Compound, Space group, Theory, Remark, Result
monoclinic GaSe2Tl, Cc, r2SCAN+rVV10, -, −ΔE_rxn for O2 uptake 4.55 eV per molecule; O2 uptake by weight in the first reaction step 5.6 %
9R-BaO3Ru, R-3m, DFT-r2SCAN, -, −ΔE_rxn for O2 uptake 2.09 eV per molecule; O2 uptake by weight in the first reaction step 3.4 %
BaSb2Te4, Pnma, HSEsol, the crystal is unstable, −ΔE_rxn for O2 uptake 4.92 eV per molecule
TcAs4, P-1, DFT-HSE06, -, −ΔE_rxn for O2 uptake 3.91 eV per molecule; O2 uptake by weight in the first reaction step 6.0 %
cubic AcNiO3, Pm-3m, DFT-r2SCAN, -, −ΔE_rxn for O2 uptake 0.00 eV per molecule; O2 uptake by weight in the first reaction step 0.0 %
arsenopyrite-type RhP2, P21/c, r2SCAN+rVV10, -, −ΔE_rxn for O2 uptake 5.53 eV per molecule; O2 uptake by weight in the first reaction step 36.4 %
orthorhombic NiS4W, Ibam, r2SCAN+rVV10, the crystal is unstable, −ΔE_rxn for O2 uptake 5.42 eV per molecule
monoclinic BaPd2S4, P21/m, DFT-r2SCAN, -, −ΔE_rxn for O2 uptake 4.81 eV per molecule; O2 uptake by weight in the first reaction step 13.4 %
defect chalcopyrite CdGa2Se4, I-4, r2SCAN+rVV10, -, −ΔE_rxn for O2 uptake 4.70 eV per molecule; O2 uptake by weight in the first reaction step 8.5 %
cation-ordered orthorhombic N2TiZn, -, DFT-r2SCAN, -, −ΔE_rxn for O2 uptake 6.04 eV per molecule; O2 uptake by weight in the first reaction step 34.0 %
orthorhombic MnN2Ti, Pna21, DFT-r2SCAN, the crystal is unstable, −ΔE_rxn for O2 uptake 8.79 eV per molecule
monoclinic In5S8Tl, C2/m, DFT-r2SCAN, -, −ΔE_rxn for O2 uptake 4.01 eV per molecule; O2 uptake by weight in the first reaction step 12.4 %